Simulation summary

hydroxylated anatase TiO2(001) at a terminal OH coverage of 4.7 nm⁻², Cl atom (bonded to Al; accepting an H bond from O) of intact adsorbed AlMe2Cl, coverage 0.78 per nm² | HSE06 ΔSCF on r2SCAN+rVV10 geometries (remark: its lab check passed, but had no case like this; the real surface's full reconstruction is left out; at best metastable, as a reacted form is lower) | core-level Cl 2p3/2 binding energy (from the vacuum level of the adsorbate-free surface, calibrated to one measured line) 203.74 eV
clean, distorted cubic TaN(100) surface, Cl atom (bonded to B, and to Ta of the surface; one of 2 alike) of intact adsorbed BCl3, coverage 0.65 per nm² | PBEsol ΔSCF on r2SCAN+rVV10 geometries (remark: its lab check passed, but had no case like this; the thin slab distorts; the surface is metastable, as it has a lower form; the slab is probably too thin, so it may be 0.4 eV off; a bond of the surface opens) | core-level Cl 2p3/2 binding energy (from the Fermi level, calibrated to one measured line) 200.33 eV
amorphous HfO2 with 6.7 OH groups/nm², Cl atom (bonded to Si; accepting an H bond from O; one of 2 alike) of intact adsorbed Si2Cl6, coverage 0.84 per nm² | PBEsol ΔSCF on r2SCAN+rVV10 geometries (remark: its lab check passed, but had no case like this; one small patch, and a learned potential made the glass; at best metastable, as a reacted form is lower) | core-level Cl 2p3/2 binding energy (from the vacuum level of the adsorbate-free surface, calibrated to one measured line) 202.69 eV
clean Pt(111) surface, Cl atom (in Cl2Ti; bonded to Ti; one of 2 alike) of the adsorbed product of the step TiCl3* → TiCl2* + Cl* (earlier: TiCl4 dissociates at its bond to Cl), coverage 0.94 per nm² | RPBE ΔSCF on r2SCAN+rVV10 geometries (remark: its lab check passed, but had no case like this; the program warned about the relaxation's electronic state; the product may have lower forms) | core-level Cl 2p3/2 binding energy (from the Fermi level, calibrated to one measured line) 197.95 eV
bare (110) face of GaAs, Cl atom (bonded to Cl, and to Ga of the surface) of intact adsorbed Cl2, coverage 0.74 per nm² | r2SCAN ΔSCF on r2SCAN+rVV10 geometries (remark: its lab check passed, but had no case like this; at best metastable, as a reacted form is lower; less sure, as electrons probably drifted into a level that the hole pulls down) | core-level Cl 2p3/2 binding energy (from the vacuum level of the adsorbate-free surface, calibrated to one measured line) 203.85 eV
ZrO2(-111) (monoclinic, hydroxylated, bridging OH at 4.5 nm⁻²), Cl atom (bonded to Al, and to Zr of the surface; accepting an H bond from O) of intact adsorbed AlMe2Cl, coverage 0.75 per nm² | r2SCAN ΔSCF on r2SCAN+rVV10 geometries (remark: its lab check passed, but had no case like this; partly dissociated, with a bond stretched by over 18%; a bond of the surface opens) | core-level Cl 2p3/2 binding energy (from the vacuum level of the adsorbate-free surface, calibrated to one measured line) 202.70 eV
bare Si0.5Ge0.5(100), with buckled dimers (p(2×2)), Cl atom (in Cl5Si2; bonded to Si; Cl-Si 2.07 Å; one of 4 alike) of reacted Si2Cl6 (split into Cl5Si2 (on Ge) and Cl (on Si)), coverage 0.82 per nm² | PBEsol ΔSCF on r2SCAN+rVV10 geometries (remark: its lab check passed, but had no case like this; one random arrangement of the alloy; other products may be lower) | core-level Cl 2p3/2 binding energy (from the vacuum level of the adsorbate-free surface, calibrated to one measured line) 204.60 eV
half-monolayer (2×1) phase of O in triply coordinated sites on Mo(110), Cl atom (bonded to Hf, and to Mo of the surface) of intact adsorbed HfCp2Cl2, coverage 0.89 per nm² | RPBE ΔSCF on r2SCAN+rVV10 geometries (remark: its lab check passed, but had no case like this) | core-level Cl 2p3/2 binding energy (from the Fermi level, calibrated to one measured line) 198.82 eV
clean α-Al2O3(0001) surface, Cl atom (bonded to W, and to Al of the surface; one of 2 alike) of intact adsorbed WOCl4, coverage 0.73 per nm² | r2SCAN ΔSCF on r2SCAN+rVV10 geometries (remark: its lab check passed, but had no case like this; partly dissociated, with a bond stretched by over 18%; at best metastable, as a reacted form is lower; a bond of the surface opens) | core-level Cl 2p3/2 binding energy (from the vacuum level of the adsorbate-free surface, calibrated to one measured line) 204.70 eV
clean Co(0001) surface, Cl atom (in Cl3OW; bonded to W, and to Co of the surface) of reacted WOCl4 (split into Cl3OW (on Co) and Cl (on Co)), coverage 1.19 per nm² | PBEsol ΔSCF on r2SCAN+rVV10 geometries (remark: its lab check passed, but had no case like this; other products may be lower) | core-level Cl 2p3/2 binding energy (from the Fermi level, calibrated to one measured line) 198.90 eV
hydroxylated (0001) surface of wurtzite ZnO with 5.6 bridging OH groups per nm², Cl atom (bonded to B, and to Zn of the surface; one of 2 alike) of intact adsorbed BCl3, coverage 0.92 per nm² | PBEsol ΔSCF on r2SCAN+rVV10 geometries (remark: its lab check passed, but had no case like this; the slab has an unscreened polarization field; the slab's own field lowers the top's lines by roughly 0.2 eV against the substrate's; at best metastable, as a reacted form is lower; a bond of the surface opens) | core-level Cl 2p3/2 binding energy (from the vacuum level of the adsorbate-free surface, calibrated to one measured line) 201.74 eV
(111) surface of iridium with 25% of its fcc hollows occupied by oxygen in a 2×2 superstructure, Cl atom (bonded to Sn, and to Ir of the surface; one of 2 alike) of intact adsorbed SnCl4, coverage 0.98 per nm² | r2SCAN ΔSCF on r2SCAN+rVV10 geometries (remark: its lab check passed, but had no case like this; at best metastable, as a reacted form is lower) | core-level Cl 2p3/2 binding energy (from the Fermi level, calibrated to one measured line) 197.65 eV
α-cristobalite SiO2(101) slab carrying 4.9 OCH3 per nm² of surface, Cl atom (in CH3AlCl; bonded to Al) of reacted AlMe2Cl (split into CH3AlCl (on O) and C2H6 (with CH3 from the slab, with no bond to the surface)), coverage 0.61 per nm² | HSE06 ΔSCF on r2SCAN+rVV10 geometries (remark: its lab check passed, but had no case like this; other products may be lower) | core-level Cl 2p3/2 binding energy (from the vacuum level of the adsorbate-free surface, calibrated to one measured line) 203.28 eV
bare (10-10) face of GaN, Cl atom (in CH3AlCl; bonded to Al, and to Ga of the surface) of reacted AlMe2Cl (split into CH3AlCl (on Ga and N) and CH3 (on Ga)), coverage 1.01 per nm² | r2SCAN ΔSCF on r2SCAN+rVV10 geometries (remark: its lab check passed, but had no case like this; other products may be lower) | core-level Cl 2p3/2 binding energy (from the vacuum level of the adsorbate-free surface, calibrated to one measured line) 204.48 eV
hydroxylated hexagonal La2O3(0001) surface at a coverage of 10.0 OH nm⁻², Cl atom (in Cl3Zr; bonded to Zr, and to La of the surface; accepting 2 H bonds from O; one of 2 alike) of the adsorbed product of the step O-H* + ZrCl4 → O-ZrCl3* + HCl, coverage 0.83 per nm² | PBEsol ΔSCF on r2SCAN+rVV10 geometries (remark: its lab check passed, but had no case like this; one of several forms of this termination; the surface is metastable, as it has a lower form; the product may have lower forms; a little less sure, as it converged slowly) | core-level Cl 2p3/2 binding energy (from the vacuum level of the adsorbate-free surface, calibrated to one measured line) 202.25 eV
bare C54-phase TiSi2(001), Cl atom (bonded to Ti of the surface) of reacted SiMe2Cl2 (split into C2H6ClSi (on Si and Ti) and Cl (on Ti)), coverage 0.64 per nm² | PBEsol ΔSCF on r2SCAN+rVV10 geometries (remark: its lab check passed, but had no case like this; the thin slab distorts; the surface is metastable, as it has a lower form; other products may be lower) | core-level Cl 2p3/2 binding energy (from the Fermi level, calibrated to one measured line) 198.20 eV
clean Cu(111) surface, Cl atom (in a molecule with no bond to the surface; bonded to Si; one of 3 alike) of intact adsorbed Si(nPr)Cl3, coverage 1.14 per nm² | PBEsol ΔSCF on r2SCAN+rVV10 geometries (remark: its lab check passed, but had no case like this; at best metastable, as a reacted form is lower) | core-level Cl 2p3/2 binding energy (from the Fermi level, calibrated to one measured line) 200.10 eV
clean Au(111) surface, Cl atom (bonded to 3 Au of the surface) of the adsorbed product of the step MoO2Cl2 → MoO2Cl* + Cl*, coverage 0.86 per nm² | PBEsol ΔSCF on r2SCAN+rVV10 geometries (remark: its lab check passed, but had no case like this; the real surface's full reconstruction is left out; the product may have lower forms) | core-level Cl 2p3/2 binding energy (from the Fermi level, calibrated to one measured line) 197.60 eV
Ru(0001), with a quarter layer of O in hcp hollows (2×2), Cl atom (bonded to Al, and to Ru of the surface; one of 2 alike) of intact adsorbed AlMeCl2, coverage 0.99 per nm² | RPBE ΔSCF on r2SCAN+rVV10 geometries (remark: its lab check passed, but had no case like this) | core-level Cl 2p3/2 binding energy (from the Fermi level, calibrated to one measured line) 198.85 eV
2×1-reconstructed Si(100) slab with both atoms of every dimer singly Cl-terminated, Cl atom (in Cl2Si; bonded to Si; one of 2 alike) of reacted SiCl2 (turned into Cl3Si (with Cl from the slab, on Si)), coverage 0.85 per nm² | PBEsol ΔSCF on r2SCAN+rVV10 geometries (remark: its lab check passed, but had no case like this; other products may be lower) | core-level Cl 2p3/2 binding energy (from the vacuum level of the adsorbate-free surface, calibrated to one measured line) 204.98 eV
bare (0001) β-Si3N4, Cl atom (in Cl4Si2; bonded to Si, and to Si of the surface; Cl-Si 2.41 Å, Cl-surface Si 2.15 Å; one of 2 alike) of reacted Si2Cl6 (split into Cl4Si2 (on N and Si) and 2 × Cl (on Si)), coverage 0.67 per nm² | PBEsol ΔSCF on r2SCAN+rVV10 geometries (remark: its lab check passed, but had no case like this; the surface is metastable, as it has a lower form; other products may be lower) | core-level Cl 2p3/2 binding energy (from the vacuum level of the adsorbate-free surface, calibrated to one measured line) 205.56 eV
clean Rh(111) surface, Cl atom (bonded to 3 Rh of the surface; one of 2 alike) of the adsorbed product of the step WCl4* → WCl3* + Cl* (earlier: WCl5 dissociates at its bond to Cl), coverage 1.01 per nm² | r2SCAN ΔSCF on r2SCAN+rVV10 geometries (remark: its lab check passed, but had no case like this; the product may have lower forms) | core-level Cl 2p3/2 binding energy (from the Fermi level, calibrated to one measured line) 198.53 eV
bare Pnma-NiSi(010) (shortest cell edge along b), Cl atom (bonded to Ge, and to Si of the surface) of intact adsorbed GeCl4, coverage 0.89 per nm² | r2SCAN ΔSCF on r2SCAN+rVV10 geometries (remark: its lab check passed, but had no case like this; the thin slab distorts; the surface is metastable, as it has a lower form; partly dissociated, with a bond stretched by over 18%; at best metastable, as a reacted form is lower) | core-level Cl 2p3/2 binding energy (from the Fermi level, calibrated to one measured line) 199.13 eV
bare β-Ga2O3(010), Cl atom (in Cl4Si2; bonded to Si; one of 4 alike) of reacted Si2Cl6 (split into Cl4Si2 (on O) and 2 × Cl (on Ga)), coverage 0.73 per nm² | PBEsol ΔSCF on r2SCAN+rVV10 geometries (remark: its lab check passed, but had no case like this; the surface is metastable, as it has a lower form; other products may be lower) | core-level Cl 2p3/2 binding energy (from the vacuum level of the adsorbate-free surface, calibrated to one measured line) 205.01 eV